At the r2SCAN level, Ca1 Mg1 Si2 (space group Pnma) shows a ΔE_f of -0.36 eV per atom.

At the r2SCAN level, Ag2 Al1 S3 (space group Imm2) shows a ΔE_f of -0.56 eV per atom.

At the r2SCAN level, Au1 Cu1 Pd2 (space group R3m) shows a ΔE_f of -0.06 eV per atom.

According to r2SCAN, Ca3Zn4Al2 (space group C2/m) has a ΔE_f of -0.31 eV per atom.

According to r2SCAN+U, F12 Fe4 Zn1 (space group C2/m) has a ΔE_f of -2.54 eV per atom.

According to r2SCAN+rVV10, Al2 Mg2 S3 Te2 (space group P-3m1) has a ΔE_f of -1.16 eV per atom.

At the r2SCAN level, Co4 Cu1 Ti5 (space group P4/mmm) shows a ΔE_f of -0.33 eV per atom.

According to r2SCAN, Co1 Cr1 Nb1 (space group Amm2) has a ΔE_f of 0.04 eV per atom.

According to r2SCAN, Bi1 Ca2 Pd6 (space group C2/m) has a ΔE_f of -0.53 eV per atom.

At the r2SCAN level, Cd1 F4 H2 (space group Fddd) shows a ΔE_f of -2.02 eV per atom.

According to r2SCAN, Al1 Ca1 Si2 (space group Pnma) has a ΔE_f of -0.26 eV per atom.

At the r2SCAN+rVV10 level, Rb2 Se2 Te1 Ti1 (space group Cmcm) shows a ΔE_f of -1.37 eV per atom.

According to r2SCAN+rVV10, RbPaSe2Cl (space group P21/m) has a ΔE_f of -1.85 eV per atom.

According to r2SCAN+U, F6 Li2 Na2 Ni1 (space group P-31m) has a ΔE_f of -2.84 eV per atom.

At the r2SCAN level, P1 Pt3 Y2 (space group Fmmm) shows a ΔE_f of -1.30 eV per atom.

At the r2SCAN level, Al2 Ba3 Ga2 (space group Immm) shows a ΔE_f of -0.38 eV per atom.